WC predicts that cubic lead metastannate [Pm-3m, No. 221] (at a pressure of 5 GPa) has an effective mass of electrons of 0.23 m_0.